{"formula": "m-HfO₂", "case": "F_O–N_O complex, charge +1, spin 1/2, on the O site with 3 Hf at a mean 2.08 Å and the O site with 3 Hf at a mean 2.08 Å, about C1 symmetry, nucleus: O with 3 Hf at 2.04 to 2.14 Å, 2.87 Å from the atom with the most spin", "xc": "r2SCAN on HSE06 geometries", "remark": "this charge is never the stable one; in a test radical the isotropic part was over 25% off the all-electron value", "isotropic ¹⁷O hyperfine coupling a [MHz]": -9.29, "axial ¹⁷O hyperfine coupling b (A∥ = a + 2b) [MHz]": -5.42}
{"formula": "HfAl", "sg": "Cmcm", "case": "jump of one host Hf atom into a neighboring Hf vacancy, 3.28 Å jump with fractional vector 0.5, 0.17, 0.5", "xc": "RPBE", "remark": "not checked against measurements", "energy barrier [eV]": 1.57}
{"formula": "the reaction Co(CO)* → Co* + CO* on Co/Si-terminated CoSi(100) precovered with 13.7 Si per nm²", "case": "1.17 nm² cell", "xc": "harmonic transition-state theory on rev-vdW-DF2", "remark": "this method missed its lab check on clean surfaces' barriers; an adsorbed state may be short-lived; the barrier may be too high, as the path starts above the reactants' lowest state; the saddle has no imaginary mode on a rigid slab", "log10 of the backward rate constant in s⁻¹ (300 °C, per site at unit coverages)": 10.0}
{"formula": "monoclinic P21/c ZrO₂ doped with 12.5% Ce on the cation sites", "case": "unstressed, disorder represented by a single Zr₂₈Ce₄O₆₄ quasirandom cell", "xc": "LDA", "remark": "not checked against measurements", "mean optical permittivity": 5.56}
{"formula": "the reaction Rh(acac)3* → Rh(CH3C(O)CHC(CH2)O)(acac)2* + H* on Rh(111) precovered with 3.8 NH per nm²", "case": "1.57 nm² cell, acac: acetylacetonate", "xc": "harmonic transition-state theory on rev-vdW-DF2", "remark": "this method missed its lab check on clean surfaces' barriers; any barrier to entering the layer is left out; may be too fast, as any rise to the separated fragments isn't counted", "log10 of the reaction probability per collision from the gas (300 °C, if the layer doesn't block it)": -0.2}
{"formula": "gaseous Ta(O)H", "case": "name: hydridooxotantalum", "xc": "binary-encounter-Bethe (BEB) theory on Hartree-Fock orbitals with an ωB97M-V threshold", "remark": "not checked against measurements; Hartree-Fock's electronic state may differ from DFT's; a ground state's spin is unsure", "total electron-impact ionization cross section at 50 eV [Å²]": 6.67, "total electron-impact ionization cross section at 70 eV [Å²]": 6.91, "total electron-impact ionization cross section at 100 eV [Å²]": 6.67, "total electron-impact ionization cross section at 200 eV [Å²]": 5.32, "total electron-impact ionization cross section at 500 eV [Å²]": 3.16, "total electron-impact ionization cross section at 1000 eV [Å²]": 1.93}
{"formula": "wurtzite ZnO", "sg": "P63mc", "case": "N on O's site next to interstitial H, charge +1, spin 1/2, about Cs symmetry", "xc": "HSE", "net spin on all the H atoms [electrons]": 0.05, "net spin on all the N atoms [electrons]": 0.72, "net spin on all the O atoms [electrons]": 0.16, "net spin on all the Zn atoms [electrons]": 0.06}
{"formula": "AlAs", "sg": "F-43m", "case": "in tension along [111], other stresses relaxed", "xc": "r²SCAN", "strain energy (at 1% tensile strain) [meV/atom]": 1.0, "strain energy (at 2.5% tensile strain) [meV/atom]": 6.1, "strain energy (at 5% tensile strain) [meV/atom]": 23.9, "strain energy (at 7.5% tensile strain) [meV/atom]": 52.3, "strain energy (at 10% tensile strain) [meV/atom]": 89.7, "strain energy (at 12.5% tensile strain) [meV/atom]": 134.3}
{"formula": "aqueous cleavage of the Hf-O bond of Hf(OH)3-OZr(OH)3 (a cluster model of doped or mixed HfO2) by OH⁻", "case": "1 M etchant, +3 explicit H2O, hydrolytic cleavage", "xc": "PBE0-D3(BJ)/SMD//B3LYP-D4", "remark": "this method missed its lab check; includes the metal's uptake of water; the metal may hold too few waters; forms with a further bridge, which can be much lower, were left out", "Gibbs energy of the reactant complex relative to the separated reactants (25 °C) [kJ/mol]": -82.0, "Gibbs energy of the transition state relative to the separated reactants (Hf-O breaks, 25 °C) [kJ/mol]": -37.4, "Gibbs energy of the product complex relative to the separated reactants (25 °C) [kJ/mol]": -60.4}
{"formula": "pristine SrO-terminated (001) facet of SrTiO₃ in its tetragonal phase", "case": "etch step *OH + *OH → *O + H2O(g) (H2O forming from OH and a neighbouring OH; once the site has reacted with 2 HF), periodic surface cell, 1.21 nm² in area", "xc": "transition-state theory on rev-vdW-DF2//r2SCAN+rVV10", "remark": "not checked against measurements; the initial surface may have a lower form; the products lie above the transition state", "log10 of the rate constant of crossing the barrier in s⁻¹ (25 °C)": -0.6, "log10 of the rate constant of crossing the barrier in s⁻¹ (250 °C)": 5.8, "log10 of the rate constant of crossing the barrier in s⁻¹ (600 °C)": 9.3}
{"formula": "ε-TiH₂", "xc": "r2SCAN + Boltzmann transport with electron-phonon scattering", "remark": "this method missed its lab check on Hall coefficients for a constant mean free path", "ordinary weak-field Hall coefficient at 295 K (negative if electron-like) (field along a) [×10⁻¹⁰ m³/C]": -3.86, "ordinary weak-field Hall coefficient at 295 K (negative if electron-like) (field along c) [×10⁻¹⁰ m³/C]": -7.94, "ordinary weak-field Hall coefficient at 295 K (negative if electron-like) (averaged over directions) [×10⁻¹⁰ m³/C]": -5.22, "phonon-limited Hall mobility at 295 K (from the means over directions) [cm²/(V s)]": 22}
{"formula": "CH₃CH₂CH₂CH₂ on Pt(111)", "xc": "optB88-vdW//rev-vdW-DF2", "remark": "the same calculation in rev-vdW-DF2 missed its lab check", "formation energy (against CH4(g) and H2(g)) [eV]": 1.68}
{"formula": "gas-phase reaction HCl + cyclo[CH2SiH2CH2SiH2] → CH3SiH2CH2SiH2Cl", "case": "second reactant: a molecular model of a carbosilane ring of two Si; surface modeled: a low-k organosilicate", "xc": "r2SCAN-D4//ωB97X-D3(BJ)", "remark": "not checked against measurements", "reaction enthalpy at 298 K [kJ/mol]": -178.0}
{"formula": "monoclinic (P21/c) HfO2 with Sn on 6.25% of the cation sites", "case": "clamped to the polar phase's (001) plane at -2% biaxial strain, in its own lowest orientation, one quasi-random Hf30Sn2O64 cell", "xc": "r2SCAN+rVV10", "mean Born effective charge of Sn [e]": 4.54, "mean Born effective charge of Hf [e]": 5.14, "mean Born effective charge of O [e]": -2.55}
{"formula": "Al₃Sc", "sg": "Pm3̄m", "case": "nickel on a scandium site at an antiphase domain boundary lying on (111), fault vector 1/2[11̄0]", "xc": "PBEsol on rescaled r2SCAN geometries (VASP)", "remark": "not checked against measurements; the reference site may not be converged; a lower structure may be missing", "segregation energy (on the site nearest the fault plane, negative if bound) [eV]": -0.507}
{"formula": "Cu₂O(100) with 5.6 bridging OH/nm² (model of native copper oxide)", "case": "reaction O-H* + WF6 → O-WF5* + HF, at a gas pressure of 10 Pa, in a 1.43 nm² simulation cell", "xc": "transition-state theory on optB88-vdW//r2SCAN+rVV10", "remark": "r2SCAN+rVV10 missed its lab check on sticking probabilities", "log10 of the net rate per site in s⁻¹, ignoring competing reactions (150 °C)": 0.1, "log10 of the net rate per site in s⁻¹, ignoring competing reactions (250 °C)": 0.1, "log10 of the net rate per site in s⁻¹, ignoring competing reactions (350 °C)": 0.0, "log10 of the net rate per site in s⁻¹, ignoring competing reactions (450 °C)": 0.0}
{"formula": "a-Al₂O₃ (7.2 OH/nm²)", "case": "reaction C8H17S* + H* → OctSH at a full inhibitor layer of 1-octanethiol (bound by OctSH + OH* → C8H17S* + H2O; 4.5 per nm²), 1.11 nm² of surface per supercell", "xc": "transition-state theory on ωB97M-V//r2SCAN+rVV10", "remark": "r2SCAN+rVV10 missed its lab check on layers' densities and losses; one patch of a glass that a learned potential made; the slab has a lower form", "Arrhenius activation energy of desorption of the gaseous product (250 °C) [eV]": 1.20, "log10 of the rate constant of desorption of the gaseous product in s⁻¹ (250 °C)": 9.0}
{"formula": "gas-phase reaction Zn(tBu)Cl → ZnCl + tBu", "xc": "PBE0-D3(BJ)", "remark": "the same calculation in ωB97M-V missed its lab check", "bond dissociation enthalpy at 298 K [kJ/mol]": 239.0, "reaction entropy at 298 K and 1 bar [J/(mol K)]": 184}
{"formula": "a-InGaZnO₄ (6.9 OH/nm²)", "case": "surface Zn atom (bonded to 3 O, and to N of the adsorbate; 1.2 Å below the adsorbate-free surface's top heavy atom) beside intact adsorbed pyridine, coverage 0.86 × 10¹⁴ cm⁻²", "xc": "r2SCAN on r2SCAN+rVV10 geometries", "remark": "one small patch, and a learned potential made the glass; the surface is metastable, as it has a lower form; a bond of the surface opens", "Bader charge of Zn (ground state) [e]": 1.29, "Bader charge of Zn (with the core hole, counting its charge) [e]": 1.89}
{"formula": "BaAl₂Si₂", "sg": "Pnma", "case": "r2SCAN-optimized geometry with lattice parameters b < a < c", "xc": "r²SCAN", "remark": "its Fermi surface is small, so slight doping could change this greatly", "mean Fermi velocity [×10⁵ m/s]": 3.78}
{"formula": "the transition state of the gas-phase protolysis RhCl3 + HCOOH → Rh(HCOO)Cl2 + HCl", "case": "triplet path", "xc": "ωB97X-D3(BJ)", "Rh-Cl distance (breaking bond) [Å]": 2.53, "Rh-Cl Mayer bond order (breaking bond)": 0.47, "H-O distance (breaking bond) [Å]": 1.65, "H-O Mayer bond order (breaking bond)": 0.09, "Rh-O distance (forming bond) [Å]": 2.02, "Rh-O Mayer bond order (forming bond)": 0.71}
{"formula": "BH on Mo(321)", "xc": "rev-vdW-DF2", "remark": "this method missed its lab check", "formation energy (against BH3(g) and H2(g)) [eV]": -2.09}
{"formula": "the gas-phase dissociative electron attachment e⁻ + Hdmap → (CH3)2NCH2CHCH3 + OH⁻", "case": "parent molecule: 1-dimethylamino-2-propanol", "xc": "ωB97M-V//ωB97X-D3(BJ)", "remark": "not checked against measurements", "thermochemical threshold energy at 0 K [eV]": 2.41}
{"formula": "antipolar Pbca HfO₂ co-doped with 12.5% La and 6.25% Ti on the cation sublattice and charge-compensated by 3.12% vacancies on the O sublattice", "case": "unstressed, disorder represented by a single Hf₂₆La₄Ti₂O₆₂ quasirandom cell", "xc": "HSE06 on r2SCAN+rVV10 geometries", "remark": "not checked against measurements; the polar phase is strongly distorted", "highest filled level relative to the polar Pca21 phase's (aligned at the anions) [eV]": 0.00, "lowest empty level relative to the polar Pca21 phase's (aligned at the anions) [eV]": 0.26}
{"formula": "tetragonal Pt₂Si", "case": "r2SCAN lattice parameters and atomic positions", "xc": "r2SCAN + SOC + Boltzmann transport with a constant relaxation time", "remark": "the same calculation in r2SCAN missed its lab check on Hall coefficients for a constant mean free path; the mean Hall coefficient's sign depends on the scattering that is assumed; so anisotropic that a polycrystal's value can lie far from the mean", "ordinary weak-field Hall coefficient at 295 K (negative if electron-like) (field along a) [×10⁻¹⁰ m³/C]": -0.287, "ordinary weak-field Hall coefficient at 295 K (negative if electron-like) (field along c) [×10⁻¹⁰ m³/C]": 1.11, "ordinary weak-field Hall coefficient at 295 K (negative if electron-like) (averaged over directions) [×10⁻¹⁰ m³/C]": 0.181}
{"formula": "a-SiO₂ (4.1 OH/nm²)", "case": "reaction [C4H9O3P]H* + Ru(EtCp)(dmpd) → [C4H9O3P]Ru(EtCp)* + Hdmpd (Ru(EtCp)(dmpd) = (2,4-dimethylpentadienyl)(ethylcyclopentadienyl)ruthenium) at a full inhibitor layer of butylphosphonic acid (bound by BuPO3H2 + OH* → PC4H10O3* + H2O; 3.4 per nm²), at a gas pressure of 10 Pa, in a 1.45 nm² simulation cell", "xc": "transition-state theory on HSE06-D3(BJ)//r2SCAN+rVV10", "remark": "not checked against measurements; a higher saddle may lie on the way; an unconfirmed saddle; one patch of a glass that a learned potential made; the slab has a lower form; with estimated vibrations", "Arrhenius activation energy of the reaction from the adsorbed state (250 °C) [eV]": 1.64, "log10 of the rate constant of the reaction from the adsorbed state in s⁻¹ (250 °C)": -1.6, "log10 of the reverse rate constant in s⁻¹ (250 °C)": 1.7, "log10 of the forward rate per site in s⁻¹, ignoring the reverse reaction (250 °C)": -10.2}
{"formula": "Ru(0001) (clean surface)", "case": "full inhibitor layer of ethanethiol (bound by EtSH → C2H5S* + ½ H2), 1.57 nm² periodic slab, molecular surface concentration 6.3 nm⁻²", "xc": "rev-vdW-DF2//r2SCAN+rVV10", "remark": "r2SCAN+rVV10 missed its lab check on layers' densities and losses", "mean reaction energy per molecule [eV]": -1.97, "reaction energy of putting back the most weakly held molecule [eV]": -1.16}
{"formula": "Ir(C₂H₄)(acac)(a) → Ir(C₂H₄)(a) + acac(a) on iridium(211)", "case": "acac: acetylacetonate", "xc": "rev-vdW-DF2", "remark": "this method puts whole depositions too far uphill", "reaction energy (each species adsorbed separately) [eV]": -0.61}
{"formula": "InP", "case": "As_In", "xc": "HSE", "transition level above valence band (+2/+1) [eV]": 0.60, "transition level below conduction band (+2/+1) [eV]": 0.81, "transition level above valence band (+1/0) [eV]": 0.90, "transition level below conduction band (+1/0) [eV]": 0.51}
{"formula": "AlN", "case": "Mn_Al, charge state 0, 4 unpaired spins, defect concentration 1e20 cm⁻³", "xc": "PBEsol (partly with r2SCAN force constants) + T-matrix and Boltzmann transport", "remark": "the same calculation in r2SCAN missed its lab check; leaves out scattering by the defect's spin or reorientation; sensitive to a small gap between the defect's levels", "lattice thermal conductivity at 300 K (perpendicular to c) [W/(m K)]": 123, "lattice thermal conductivity at 300 K (along c) [W/(m K)]": 130}
{"formula": "PtAl", "sg": "P2₁3", "case": "free-standing (100) slab, 0.73 nm thick,, at 300 K, transport along the less conducting in-plane <100> axis, 6 atomic layers thick, two Al/Pt surfaces each cut 0.92 Å above the adjacent Al/Pt layer", "xc": "PBEsol + non-self-consistent spin-orbit coupling on rescaled r2SCAN geometries", "remark": "not checked against measurements", "ballistic conductance per width (Fermi level shifted by -0.2 eV) [G₀/nm]": 3.90, "ballistic conductance per width (Fermi level shifted by -0.1 eV) [G₀/nm]": 3.89, "ballistic conductance per width (Fermi level shifted by +0.1 eV) [G₀/nm]": 4.63, "ballistic conductance per width (Fermi level shifted by +0.2 eV) [G₀/nm]": 4.63}
{"formula": "Al(CH₃)₂(ads) on NiAl(110) with Al/Ni termination", "xc": "rev-vdW-DF2", "shortest bond from adsorbate Al to surface Ni [Å]": 2.54, "shortest bond from adsorbate Al to surface Al [Å]": 2.91, "Al-C bond length within the adsorbate [Å]": 1.99, "C-H bond length within the adsorbate [Å]": 1.10}